Computed values

* Zr₂SnS₂Se₄ (P3m1): r²SCAN+D3(BJ) enthalpy of formation -1.29 eV atom⁻¹
* Pt5NiGeSi2 (I-4m2): PET-OMat-S (machine-learned potential) enthalpy of formation -0.56 eV atom⁻¹
* MoCoPt₂ (P4/mmm): MACE-MPA-0 (machine-learned potential) enthalpy of formation -0.08 eV atom⁻¹
* Zn₂GaPN₄ (I4̄): optB88-vdW enthalpy of formation -0.76 eV atom⁻¹
* MgLaCu2Sb2 (P-3m1): DFT-LDA (remark: doubtful: it includes the strain energy of another functional's geometry) enthalpy of formation -0.51 eV atom⁻¹
* Pt₄Cd₃Al (I4/mmm): optB86b-vdW enthalpy of formation -0.47 eV atom⁻¹
* Mg₄Pd₂GaAl (P6̄m2): HSE06 hybrid DFT (remark: doubtful: it includes the strain energy of another functional's geometry) enthalpy of formation -0.59 eV atom⁻¹
* Nb₂Co₂GaBi (I4̄2d): GGA-PBEsol enthalpy of formation -0.23 eV atom⁻¹
* PbCa2CuSi2O8 (P-3m1): GGA-PBEsol enthalpy of formation -2.36 eV atom⁻¹
* Na₃VTe₄ (I4̄3m): GGA-PBEsol enthalpy of formation -0.53 eV atom⁻¹
* Pb3SnHgTe5 (R3m): DFT-LDA enthalpy of formation -0.33 eV atom⁻¹
* Fe₉O₁₀ (P1̄): r2SCAN meta-GGA (remark: not the ground state) enthalpy of formation -1.37 eV atom⁻¹
* Ti4Ru2NiAl9 (P4mm): GGA-PBEsol enthalpy of formation -0.43 eV atom⁻¹
* BeHg2SSe2 (P3m1): HSE06 hybrid DFT (remark: doubtful: it includes the strain energy of another functional's geometry) enthalpy of formation -0.08 eV atom⁻¹
* SiSe2 (C2221): r²SCAN+D3(BJ) enthalpy of formation -0.36 eV atom⁻¹; vs observed: SiSe2 (phase not stated): formation enthalpy -177.6 kJ/mol, or -0.6136 eV/atom (single crystal, 298.15 K, fluorine combustion calorimetry)
* Sr₃Al (P4/mmm): PET-OMat-S (machine-learned potential) enthalpy of formation -0.05 eV atom⁻¹
* Nb₃TiC₂Ge₂ (P3m1): DFT-LDA enthalpy of formation -0.72 eV atom⁻¹
* CaMnCl₆ (R3̄): PET-OMat-S (machine-learned potential) enthalpy of formation -1.57 eV atom⁻¹
* Pd₂NiSn₄ (C2/m): r2SCAN meta-GGA enthalpy of formation -0.30 eV atom⁻¹
* SbOCl (P4/nmm): GAM enthalpy of formation -1.05 eV atom⁻¹; vs observed: SbOCl (monoclinic, P21/c): formation enthalpy -380 kJ/mol (298 K)
* SbNO₂Cl₆ (Cmmm): DFT-LDA (remark: doubtful: it includes the strain energy of another functional's geometry) enthalpy of formation -0.63 eV atom⁻¹
* MnCo₂In₃ (P4/mmm): GGA-PBEsol enthalpy of formation 0.15 eV atom⁻¹
* SrCaCuP₂ (Cmc2₁): PET-MAD-S 1.6 (machine-learned potential) enthalpy of formation -0.99 eV atom⁻¹
* HfZr₂In (P4/mmm): RPA@r²SCAN enthalpy of formation -0.23 eV atom⁻¹